At the PET-OMAD-S (machine-learned potential) level, La2Pd3CuSi4 (space group P-4m2, No. 115) shows a bulk modulus of 118 GPa. At the PET-MAD-S 1.6 (machine-learned potential) level, SrLi2SiTe4 (space group I222) shows a bulk modulus of 29 GPa. At the PBEsol level, Ba2PbWO6 (space group C2/m, No. 12) shows a bulk modulus of 110 GPa. At the PBEsol level, CoPt4Ni3 (space group I4/mmm, No. 139) shows a bulk modulus of 252 GPa. At the r2SCAN level, Ge7Sn (space group P-43m, No. 215) shows a bulk modulus of 65 GPa. At the PET-OMat-S (machine-learned potential) level, Al7P2As3N2 (space group R3m) shows a bulk modulus of 84 GPa. According to r2SCAN, Al4P3Bi (space group I-42m, No. 121) (in the Ga4P3Bi lattice) has a bulk modulus of 79 GPa. At the PET-OMat-S (machine-learned potential) level, Pd3Ni5 (space group P4/mmm, No. 123) shows a bulk modulus of 182 GPa. According to r2SCAN, BaPbGe2O6 (space group Fm-3m) has a bulk modulus of 179 GPa. At the PBEsol level, CaI2 (space group Pnma, No. 62) shows a bulk modulus of 12 GPa. According to PET-OMAD-S (machine-learned potential), CsLiZnTe2 (space group I-4m2, No. 119) has a bulk modulus of 21 GPa. At the PBEsol level, Zr4CoNi (space group I422, No. 97) shows a bulk modulus of 131 GPa. At the SevenNet-l3i5 (machine-learned potential) level, TaCoAl (space group P-62m, No. 189) shows a bulk modulus of 218 GPa. At the PET-OMAD-S (machine-learned potential) level, Hf3ZrRu4 (space group Fmmm, No. 69) shows a bulk modulus of 193 GPa. According to MEAM (force field), MnFe2Ni8 (space group C2/m) has a bulk modulus of 179 GPa. At the PBEsol level, Y2Se3 (space group P-3m1, No. 164) shows a bulk modulus of 61 GPa. At the PET-OMat-S (machine-learned potential) level, Pd6SbTe2 (space group I4mm) shows a bulk modulus of 90 GPa. According to r2SCAN, EuLiTeF (space group P4/nmm, No. 129) has a bulk modulus of 43 GPa. At the MACE-MPA-0 (machine-learned potential) level, Ni2Se3 (space group P2_1/m, No. 11) shows a bulk modulus of 61 GPa. At the r2SCAN level, RhPdIn2 (space group Fm-3m) shows a bulk modulus of 152 GPa. At the PET-MAD-S 1.6 (machine-learned potential) level, Ba2WInO6 (space group Fm-3m, No. 225) (in the Ba2WAlO6 lattice) shows a bulk modulus of 271 GPa. According to PET-OMat-S (machine-learned potential), UCoP2 (space group I4/mmm, No. 139) has a bulk modulus of 125 GPa. At the MACE-MPA-0 (machine-learned potential) level, Mg3CdZnSeTe4 (space group Cm, No. 8) shows a bulk modulus of 38 GPa. At the r2SCAN level, Rb4Mg2SnSi (space group Amm2, No. 38) (in the Cs4Mg2SnSi lattice) shows a bulk modulus of 8 GPa.